First-principles data

Formula & Symmetry & System & Functional & Remark & Result \\
\hline
the aqueous conversion of [Zn(C8H4O4)(H2O)5] (octahedral, singlet, ligand bound by 1 carboxyl O) to [Zn(C8H4O4)(H2O)4] (trigonal bipyramidal, singlet, ligand bound by 1 carboxyl O) & - & balanced by liquid water; ligand, in any protonation state: phthalate & LC-ωPBE-D3(BJ)/SMD//B3LYP-D4 with no outer waters & not checked against measurements & standard ΔG at 25 °C 3.8 kJ/mol \\
amorphous Hf$_2$Si$_2$O$_5$N$_2$ network & - & reaction Hf-N + H2O → Hf-OH + H-N of one molecule with one Hf-N bond, at the bond with the lowest transition state found & rev-vdW-DF2 on r2SCAN+rVV10 geometries & barely checked against measurements; a learned potential made the glass; probably about 0.2 eV too low, to judge by coupled cluster on molecules; the search is unsure in glasses with a metal; the attacked bond doesn't fully break; includes the molecule's move from another atom, where it may react more easily & activation barrier ΔE‡ referenced to the molecule's most stable precursor state at the bond 0.12 eV \\
zinc-blende SiGe & - & Zn$_{\mathrm{i}}$ center, an ordered alloy, net spin 0 μB at charge +2 and 1 μB at charge +1 & HISS & such values missed their lab check & structural relaxation energy of the q = +2 state from the atomic positions of the q = +1 state 0.01 eV; Huang–Rhys factor in charge state +2, starting from the geometry of charge state +1 0.51; energy of the effective phonon mode at charge +2, 1D configuration coordinate for the +2/+1 transition 27 meV; structural relaxation energy of the q = +1 state from the atomic positions of the q = +2 state 0.01 eV; Huang–Rhys factor in charge state +1, starting from the geometry of charge state +2 0.51; energy of the effective phonon mode at charge +1, 1D configuration coordinate for the +2/+1 transition 27 meV \\
wurtzite-type GaN & - & stress-free, uniform polarization reversal through the layered hexagonal structure & DFT-PBEsol & - & P$_{sp}$ (half the switching charge along c) 133.7 μC/cm2 \\
[VCl(OH)$_2$(H$_2$O)$_3$]⁰(aq) & - & octahedral, triplet & ωB97M-V/SMD//B3LYP-D4 with no outer waters & - & V partial atomic charge (IAO) 1.36 e; IAO partial charge on coordinated Cl -0.70 e; average intrinsic atomic orbital (IAO) charge per OH ligand -0.53 e; mean IAO charge of the aqua ligands 0.14 e; charge of the most positive hydrogen atom in the intrinsic atomic orbital basis 0.436 e; V spin population 2.00 \\
dissociation of CH$_2$NH$_2$* into CH$_2$NH* and H* on the Si-terminated HfSi(210) surface (lattice parameters b < c < a) & - & - & r2SCAN+rVV10//rev-vdW-DF2 & the same calculation in rev-vdW-DF2 missed its lab check & barrier height from the adsorbed reactant to the transition state 1.12 eV \\
thin-film AlN(0001) capacitor (wurtzite phase, NbO$_2$-terminated SrNbO$_3$(001) electrodes, short-circuited) & - & 8 cation planes thick, cubic perovskite SrNbO3 strained to fit the film, abrupt single-domain model & TASK on r2SCAN+rVV10 geometries & not checked against measurements; the electrode is strained by up to 5.7%; an electrode reconstructed & out-of-plane electric field E$_z$ inside the film (negative if antiparallel to P) -2.7 MV/cm \\
gas-phase reaction SiCl3(CH2CH2CH3) + Si(NH2)(OSiH3)3 → SiCl2(NH2)(CH2CH2CH3) + SiCl(OSiH3)3 & - & second reactant: a molecular model of an amino group on oxide; surface modeled: silicon oxynitride & r2SCAN-D4//ωB97X-D3(BJ) & not checked against measurements & singlet TS enthalpy at 298 K with respect to the isolated reactants (step 2 of 2) 44.4 kJ/mol \\
gas-phase abstraction Ta((CH3)3CN)(N(CH3)2)3 + H → Ta(CH3C(CH2)(CH3)N)(N(CH3)2)3 + H2 & - & - & transition-state theory with Eckart tunneling on ωB97M-V//ωB97X-D3(BJ) & not checked against measurements & log10 k$_{HPL}$ at 100 °C (k in cm³/molecule/s) -15.8; log10 k$_{HPL}$ at 200 °C (k in cm³/molecule/s) -14.6; log10 k$_{HPL}$ at 300 °C (k in cm³/molecule/s) -13.8; log10 k$_{HPL}$ at 400 °C (k in cm³/molecule/s) -13.2 \\
gas-phase dissociative electron attachment e⁻ + GaH2(OiPr) → GaH2⁻ + OiPr & - & - & r2SCAN-D4//ωB97X-D3(BJ) & not checked against measurements & E$_{th}$ (thermochemical, 0 K) 2.78 eV \\
an extra Ag atom in amorphous TaN & - & relaxed from the largest voids, mean over sites & DFT-r2SCAN & a learned potential made the glass & Bader partial charge of silver at rest, not at the saddle point -0.01 e; volume enclosed by the zero-flux surfaces around Ag at its equilibrium site 17.5 Å^3; atomic magnetic moment of Ag at a local energy minimum 0.0 Bohr magnetons; nearest-neighbor distance of Ag in the relaxed structure 2.36 Å \\
(111) face of germanium capped with hydrogen atoms & - & neutral Sb atom on Ge's site, 1.25 nm² cell & rev-vdW-DF2//r2SCAN+rVV10 & r2SCAN+rVV10 missed its lab check & segregation energy from the eighth atomic layer to the top atomic layer (negative if favourable) 0.37 eV; segregation energy from the eighth atomic layer to the second atomic layer (negative if favourable) 0.15 eV; segregation energy from the eighth atomic layer to the third atomic layer (negative if favourable) 0.02 eV; segregation energy from the eighth atomic layer to the fourth atomic layer (negative if favourable) 0.03 eV; segregation energy from the eighth atomic layer to the top atomic layer, with that site's H gone to the gas as ½ H2 (negative if favourable) -1.08 eV \\
gas-phase reaction Ge(tBu)Cl3 → GeCl3 + tBu & - & - & r2SCAN-D4//PBE0-D3(BJ) & - & bond dissociation energy at 298 K (as an enthalpy) 269.7 kJ/mol \\
alpha-Al2O3 & R-3c & Li migration by the interstitial mechanism, path: the lowest for long-range travel within one plane, charge +1 & DFT-HSE06 & a rival form or path lies close; not checked against measurements & migration volume (positive if pressure raises the barrier) 6.3 Å^3; rate of change of the diffusion barrier with equibiaxial tensile strain in the (001) plane -131 meV/%; minimum strain derivative of the migration barrier over orientations, uniaxial stress along [100] (tensile strain positive) -81 meV/%; highest change in migration barrier per unit tensile strain over all orientations, uniaxial stress along [100] -17 meV/% \\
amorphous In-Ga-Zn-O (In:Ga:Zn = 3:2:1) & - & Zn atom (bonded to 4 O; 3.45 Å from the defect) at an O vacancy holding one H (charge +1; as H on metal; the missing O was bonded to 2 In, 1 Ga and 1 Zn; nearest metals Ga at 1.9 Å, Zn at 2.5 Å, In at 2.7 Å, In at 3.1 Å and In at 3.6 Å) & LAK on r2SCAN geometries & such values missed their lab check; a learned potential made the glass & ⁶⁷Zn NQCC (C_Q) 34.3 MHz \\
a-InGaZnO$_4$ at a low density of 5.24 g/cm³ & - & H atom (neighbours Zn at 1.73 Å (which has 3 O), In at 1.90 Å (4 O); nearest O at 2.63 and 2.94 Å) at an O vacancy holding one H (charge +1; as H on metal; the missing O was bonded to 1 In, 1 Ga and 1 Zn; nearest metals In at 2.1 Å, Zn at 2.4 Å, Ga at 3.3 Å, In at 3.5 Å and Zn at 3.7 Å) & DFT-r2SCAN & such values missed their lab check, which had only other elements; a learned potential made the glass; includes a lasting rearrangement of the glass & C_Q(²H) 0.049 MHz; quadrupolar asymmetry parameter η$_Q$ 0.46 \\